When ordered Ge0.5Si0.5O2 (100) in Cmmm, No. 65 (12.1 Å thick layer) is calculated with HSE06, the electron affinity is 4.62 eV.
We ran LDA on the (11-20) surface of wurtzite MgTe in P63mc (4.6 Å film) and found that its electron affinity is 3.04 eV.